hexagonal La2O3 (space group P-3m1), -1.5% uniaxial strain along [11-20] by HSE06+BSE (remark: doubtful) -> binding energy of the lowest direct exciton 0.492 eV, refractive index at 589 nm with excitons 2.195 [experimental value: unstrained La2O3 (P-3m1): refractive index = 2.03 (at 589 nm)]
Zr2CN4 (space group P-3m1) by G0W0+BSE -> binding energy of the lowest direct exciton 0.290 eV, refractive index at 589 nm with excitons 2.713
LaSeO3F (space group P-1), -4.5% uniaxial strain along [001], other dimensions held by G0W0+BSE (remark: doubtful) -> binding energy of the lowest direct exciton 1.641 eV, energy of the lowest bright exciton 5.354 eV, refractive index at 589 nm with excitons 1.743
InPS4 (space group I-4), +1.5% uniaxial strain along [001], other dimensions held by HSE06+BSE -> binding energy of the lowest direct exciton 0.402 eV, refractive index at 589 nm with excitons 2.567 [experimental value: unstrained InPS4 (I-4): refractive index = 2.4518 (at 577 nm, along c)]